Q: What does ωB97M-V/SMD//B3LYP-D4 with no outer waters give for Cu(C₂H₂N₃)(H₂O)₅⁺ (aq) (octahedral, doublet, ligand bound by 1 ring N; ligand, in any protonation state: 1,2,4-triazole)?
A: The Cu–N(ring) Wiberg bond index is 0.31, the lowest Cu–OH2 Wiberg bond index is 0.07 and the max. WBI(Cu–OH2) is 0.17.

Q: What does ωB97M-V/SMD//B3LYP-D4 with no outer waters give for aqueous [Cu(CHN4)(H2O)4]⁺ (square pyramidal, doublet, ligand bound by 1 ring N; ligand, in any protonation state: tetrazolate)?
A: The Cu–N(ring) Wiberg bond index is 0.28, the lowest Cu–OH2 Wiberg bond index is 0.07 and the max. WBI(Cu–OH2) is 0.17.